Within r²SCAN on r²SCAN+rVV10 geometries, an unsupported 6-cation-layer HfO2 (001) slab cleaved from the tetragonal P42/nmc phase (indexed on a 3.6 × 3.6 × 5.2 Å cell, with 4 H2O taken up on each face per 25 Å² cell) (remark: not checked against measurements; the film left that phase as it relaxed, and what it became depends on the search) is found to have a slab energy in excess of the bulk crystal and free H2O at 0 K, divided by the total area of both surfaces of -1.314 J/m^2 and a ΔE vs. bulk m-phase (P21/c) and free H2O at 0 K of -199.9 meV per cation.
Within r²SCAN on r²SCAN+rVV10 geometries, a polar o-phase (Pca21) ZrO2 (111) film with 5 layers of metal ions and vacuum on both sides (polar axis c, at -3% biaxial strain, bare, faces named by its polarization as cut) (remark: not checked against measurements; the film left that phase as it relaxed, and what it became depends on the search) is found to have a surface excess energy per unit area, averaged over both sides and referenced to the equally strained crystal of 0.981 J/m^2, an E − E_bulk(monoclinic P21/c, unstrained) of 404.2 meV per cation and an E_vac(P+ face) − E_vac(P− face) of 0.00 eV.
Within r²SCAN on r²SCAN+rVV10 geometries, an unsupported 6-cation-layer Hf0.5Zr0.5O2 (001) slab cleaved from the tetragonal P42/nmc phase (indexed on a 3.6 × 3.6 × 5.2 Å cell, Hf and Zr in alternate planes, with 1 H2O taken up on each face per 26 Å² cell) (remark: not checked against measurements; the film left that phase as it relaxed, and what it became depends on the search) is found to have a slab energy in excess of the bulk crystal and free H2O at 0 K, divided by the total area of both surfaces of 0.179 J/m^2 and a ΔE vs. bulk m-phase (P21/c) and free H2O at 0 K of 161.4 meV per cation.